First-principles data

| compound | symmetry | case | theory | result |
|---|---|---|---|---|
| AlGe2TaO6 | P4/mmm | - | MACE-MPA-0 (machine-learned potential) | volume 12.0 A^3/atom |
| BaSrTi2O6 | R3m | +1.5% biaxial strain in the (0001) plane | GGA-PBEsol | lattice parameter along the a axis 5.669 angstrom; cell parameter along the c axis 13.63 angstrom; crystallographic density D_x 5.471 g/cm3; average nearest-neighbor distance ⟨d_NN⟩ 2.057 angstrom; shortest Ba nearest-neighbour distance 2.746 angstrom; d_max from Ba to its first coordination shell 2.856 angstrom |
| TiAlAs | Fdd2 | - | PET-MAD-S 1.6 (machine-learned potential) | volume 15.8 A^3/atom |
| kappa-Co3AlC | Pm-3m | - | WC | volume 10.1 A^3/atom |